Simulation summary

compound	symmetry	case	method	remark	result
SrRhAl4Si2	P4/mmm, No. 123	substitutional gallium on the aluminum site, site fraction 1/16	r2SCAN meta-GGA	-	length of lattice vector a 4.205 angstrom; c-axis length 8.310 angstrom; avg. dopant–NN distance (9 neighbors) 2.780 angstrom; relative change in volume per atom 0.009 %
Ta2V2C3	C2/m, No. 12	(001) slab, d_slab = 5.0 Å	DFT (PBEsol)	-	workfunction 4.02 eV
K3Mn2O8	R-3m, No. 166	neutral potassium vacancy (6-fold site), 26-atom supercell, referenced to the pure elements	r2SCAN meta-GGA	-	formation enthalpy 4.18 eV
Y2Ge3N4O3	P-42_1m, No. 113	-	MACE-MPA-0 (machine-learned potential)	-	V/N 13.4 Å^3/atom
Hf2Ti2VN5	R-3m, No. 166	substitutional phosphorus on the nitrogen site (next to 6 Hf), with 6.67% phosphorus	r2SCAN meta-GGA	-	DOS near EF (about ±0.4 eV) 0.467 states/eV per atom; spin polarisation of the electronic states near the Fermi level 0.57 %
IrCo2NiGa4	R-3m, No. 166	(10-10) slab, d_slab = 4.7 Å	HSEsol	-	calculated band-gap energy 0.00 eV
Rh4NiIn5	P4/mmm, No. 123	(110) slab, d_slab = 6.6 Å	r2SCAN meta-GGA	doubtful	DOS near EF (about ±0.2 eV) 0.521 states/eV per atom
Ca2MgAu	P4/mmm	(110) surface, 5.1 Å film	sX-LDA	doubtful	DOS near EF (about ±0.2 eV) 0.686 states/eV per atom
PdS	P6_3/mmc, No. 194	-	DFT (PBEsol)	-	DOS near EF (about ±0.2 eV) 0.501 states/eV per atom; mean Fermi speed 3.556 10⁵ m/s
Rb6TeSF2	Fm-3m, No. 225	-	mBJ	-	directionally averaged hole effective mass (harmonic mean) 2.117 m_0
In7GaSe5S3	Pm, No. 6	-	PBEsol+D3(BJ)	doubtful: it includes the strain energy of another functional's geometry	ΔHf -0.52 eV/atom
Mg2HgZnS4	P3m1, No. 156	neutral fluorine in an interstitial position, 32-atom supercell	vdW-DF2	doubtful	total spin moment per cell 0.000 μ_B; maximum spin magnetic moment on a single atom 0.000 μ_B